First-principles data

(010)-oriented CuO₄S surface [Pnma], terminated by a half layer of O over a half layer of SO₂, a half layer of O and Cu | r2SCAN | shift of the outer O atoms toward the vacuum, relative to the slab midplane: 0.05 Å
CuPt2F12 [P-1], (001) surface, ending in F over F, F and Pt | r²SCAN+rVV10 (remark: The work function lies outside the usual range, so it may be wrong) | shift of the outer F atoms toward the vacuum, relative to the slab midplane: -0.01 Å
CaAg2F6 [P-1], (011) surface, ending in F over 2 F | r²SCAN+rVV10 | shift of the outer F atoms toward the vacuum, relative to the slab midplane: -0.07 Å
(210)-oriented GeN₂Zn surface [P2₁/c], terminated by N over GeN (out of GeN2Zn), Zn (out of ZnGe), Ge (out of ZnGe), ZnN (out of GeN2Zn) and N | r2SCAN | shift of the outer N atoms toward the vacuum, relative to the slab midplane: -0.12 Å
NaAu2 [Fd-3m], (100) surface, ending in half a plane of Au over Na | r2SCAN | shift of the outer Au atoms toward the vacuum, relative to the slab midplane: -0.10 Å
(101)-oriented CoErSi surface [Pnma], terminated by Er over ErSi | r2SCAN | shift of the outer Er atoms toward the vacuum, relative to the slab midplane: -0.07 Å
(101̄0)-oriented Hg₂Y surface [P6/mmm], terminated by Hg over Y | r2SCAN | shift of the outer Hg atoms toward the vacuum, relative to the slab midplane: 0.90 Å
(010)-oriented BaMnO₂Se surface [Cmcm], terminated by Se over Ba | r2SCAN | shift of the outer Se atoms toward the vacuum, relative to the slab midplane: -0.02 Å